We ran rev-vdW-DF2 + harmonic transition-state theory on outward N diffusion at Ir(111) (the most weakly bound atom of an adsorbed layer of 5.2 N atoms/nm² (3 per cell), with the others left on the surface, from its most stable site 2.15 to 4.3 Å deep to that up to 2.15 Å deep) (remark: not checked against measurements) and found that its log10 k (k in s⁻¹) at 200 °C is -8.9, its log10 k (k in s⁻¹) at 300 °C is -5.0 and its log10 k (k in s⁻¹) at 400 °C is -2.3.
When the surface reaction TiF3(ads) → TiF2(ads) + F(ads) on C49-TiSi2(021) with Si termination (lattice parameters a < c < b) is calculated with RPBE//rev-vdW-DF2 (remark: this method puts whole depositions too far uphill; the surface itself rearranges), the reaction energy with each species adsorbed separately is 0.12 eV.
We ran DFT-r2SCAN on an O atom (bonded to 1 In, 1 Ga and 1 Zn; 2.77 Å from the defect) at interstitial H (charge -1; as H on metal; nearest metals In at 1.7 Å, Ga at 2.9 Å, In at 2.9 Å, Ga at 3.4 Å and Ga at 3.5 Å) in InGaZnO4 in a low-density amorphous state at 5.53 g/cm³ (remark: such values missed their lab check; a learned potential made the glass; usually not the lowest form at this charge; includes a lasting rearrangement of the glass) and found that its C_Q(¹⁷O) is 4.92 MHz and its EFG asymmetry parameter η is 0.85.
We ran r²SCAN on r²SCAN+rVV10 geometries on the reaction Si-O + NH3 → Si-NH2 + H-O of one molecule with one Si-O bond in OSG (SiCOH) with one methyl group per three Si atoms (modeled as Si30C10O55H30) (lowest found in a search over such bonds) (remark: the same calculation in r2SCAN+rVV10 missed its lab check on reaction energies; the glass is a bond-switching model) and found that its reaction energy relative to the gas-phase molecule and the pristine glass (negative = exothermic) is -0.05 eV.
We ran DFT-r2SCAN on an O atom (bonded to 2 In and 1 Ga; 3.92 Å from the defect) at an O vacancy holding one H (charge +1; as H on metal; the missing O was bonded to 2 In and 2 Ga; nearest metals Ga at 1.8 Å, Ga at 2.2 Å, In at 2.3 Å, In at 2.7 Å and Ga at 3.5 Å) in amorphous In-Ga oxide (In:Ga = 1:2) (remark: such values missed their lab check; a learned potential made the glass; includes a lasting rearrangement of the glass) and found that its C_Q(¹⁷O) is 6.00 MHz and its EFG asymmetry parameter η is 0.55.
We ran r²SCAN+rVV10//rev-vdW-DF2 on cyclo[C(CH2CH2)CH(O)CHCHCHCH](ads) + O(ads) → cyclo[C(CHCH2)CH(O)CHCHCHCH](ads) + OH(ads) on Ru(10-15) (remark: the same calculation in rev-vdW-DF2 missed its lab check; a lower path, on which other bonds change too, may exist) and found that its activation barrier from reactants adsorbed at infinite separation is 1.78 eV.
When P on Si's site at the perfect screw dislocation in SiC [F-43m] (Burgers vector 1/2⟨110⟩, line along ⟨110⟩, core structure: glide set, reconstructed with a double period, one defect per 12.3 Å of line) is calculated with DFT-r2SCAN, the nearest-neighbor distance of P in bulk, q = +1 is 1.82 Å and the q_Löwdin(P), bulk, defect charge +1 is 1.29 e.
When the transition state of the gas-phase abstraction BCl3 + SiCl3 → BCl2 + SiCl4 (doublet path) is calculated with ωB97X-D3(BJ), the imaginary frequency magnitude is 145 1/cm, the d(B–Si) of the additional bond between the reactants is 2.49 Å, the bond order (Mayer) of the additional B···Si bonding interaction between the reactants is 0.37, the net Hirshfeld charge on the first reactant moiety is -0.01 e and the spin density summed over the first reactant's atoms is 0.74.
When N2 adsorbed on non-crystalline SiO2 after drying, with strained, exposed Si atoms and 1.4 free OH per square nanometre (coverage 0.69 per nm², intact) is calculated with r²SCAN+rVV10 (remark: one small patch, and a learned potential made the glass; the surface is metastable, as it has a lower form), the shortest H···N hydrogen-bond distance (surface O-H donor) is 2.29 Å and the largest change in N-N bond length on adsorption is 0.000 Å.
When a pseudomorphic Al film on W(110) is calculated with rev-vdW-DF2 (remark: the same calculation in r2SCAN+rVV10 missed its lab check on wetting), the energy per atom to add ML 1, referenced to strain-free bulk metal (negative if wetting) is -0.88 eV, the differential formation energy per atom of monolayer 2 (reference: unstrained bulk metal) is -0.17 eV, the differential formation energy per atom of monolayer 3 (reference: unstrained bulk metal) is 0.05 eV, the Δγ for the first monolayer, bulk-metal reference is -1.97 J m-2, the first-layer binding energy per atom with respect to isolated gas-phase atoms (positive if bound) is 4.22 eV and the E_buried − E_overlayer per film atom, for the first monolayer under the top substrate layer is 1.05 eV.
When Al/Sc-terminated L12 Al3Sc(210) with a flat, clean surface (primitive surface cell) is calculated with PBEsol + Boltzmann transport (remark: the same calculation in r2SCAN missed its lab check on pure metals), the diffusivity of surface scattering, 1 - p (0 if perfectly specular) is 0.632, the (ρ_film − ρ0)·t/2 for a thick film with two identical surfaces, averaged over current directions is 16.14 μΩ cm nm, the Δρ·d per surface, thick-film limit, I ∥ [001] is 13.49 μΩ cm nm, the Δρ·d per surface, thick-film limit, I ∥ [1-20] is 18.82 μΩ cm nm, the non-specularity 1 − p of electron scattering, unrelaxed geometry (0 if specular) is 0.632 and the resistivity increase due to surface scattering times film thickness, per surface, for thick films with specularity set to zero is 25.53 μΩ cm nm.
We ran DFT-HSE06 on near-interface oxygen vacancy in a-Al2O3/a-In3GaZn2O8 (5.2 Å into the amorphous In3GaZn2O8 from interface 2, at a site bonded to 2 In + 2 Zn) (remark: one site in one model; shallow levels aren't counted; a lower structure may be missing) and found that its q for E_VBM ≤ EF ≤ E_CBM in a-In3GaZn2O8 is 2 e.